At the r2SCAN with hybrid band edges level, a ScN0.14O1.29/GaN stack (remark: a learned potential made the glass; this method failed a lab check: barrier for electrons) shows an electron tunneling barrier of 1.486 eV.

At the r2SCAN+rVV10 level, Cu(111) on SiO2(0001) (quartz structure) shows an interfacial distance of 3.05 Å.

At the DFT (r2SCAN) level, hexagonal Y3IrGa3Ge2 (P-62m, hexagonal) shows an EFG V_zz (Ir) of 5.30 ×10²¹ V/m², a η_Q(Ir) of 0.00, an Ir quadrupolar coupling constant C_Q (absolute value) of 105 MHz and a highest Ir NQR frequency of 52.3 MHz.

According to r2SCAN + spin-orbit coupling, tetragonal La2Co3RuAs4 (P-4m2, tetragonal) has a MAE per unit volume of -0.19 MJ/m³ and an E_MAE of -0.21 meV per magnetic atom.

According to r2SCAN + spin-orbit coupling, hexagonal Cs3Mo2Br9 (P63/mmc, hexagonal) has an orbital moment per Mo atom (M ∥ c) of -0.011 μB and an orbital moment μ_L of Mo for spins parallel to the a axis of -0.012 μB.

According to DFT (r2SCAN), cubic Hf6Pd7Al16 (Fm-3m, cubic) has a lowest-energy plasmon of 17.35 eV.

At the r2SCAN+U level, CaCuRhO4 (C2/c) shows a per-atom electron population of the occupied Cu(3d) states of 9.3, a centroid of the occupied Cu 3d PDOS (E_F = 0) of -3.96 eV, a per-atom electron population of the occupied Rh(4d) states of 7.0, a centroid of the occupied Rh 4d PDOS (E_F = 0) of -3.24 eV, a per-atom electron population of the occupied O(2p) states of 5.0 and a centroid of the occupied O 2p PDOS (E_F = 0) of -3.58 eV.

According to HSE06 + spin-orbit coupling, hole-type charge carriers in triclinic Ge4Se3S (P-1, triclinic) has a peak τ-scaled power factor σS²/τ at 900 K of 54 ×10¹⁰ W/(m K² s).

At the r2SCAN with HSE06 band edges level, a Sn_Bi center in tetragonal TbBi2O4Br (P4/mmm, tetragonal) (under the most favorable growth conditions for the defect) shows a charge-state +1 formation energy (E_F at the VB maximum) of 0.04 eV.

At the DFT (r2SCAN) level, Y2PdPt (Pmc21) shows an EFG V_zz (Pt) of -17.5 ×10²¹ V/m² and a η_Q(Pt) of 0.70.

According to G0W0 and the Bethe-Salpeter equation, for the lowest exciton, which may be dark or indirect, orthorhombic silver iodate (AgIO3) (Pca21, orthorhombic) (using the r2SCAN-rVV10 relaxed structure) has a calculated optical band gap of 3.81 eV. Measurements on it find a band gap of 3.4 eV (approximate value).

At the r2SCAN+rVV10 shifted to the HSE06 gap level, triclinic TlHg2PdBr8 (P-1, triclinic) shows an α_direct at λ = 589 nm of 5.1 per μm.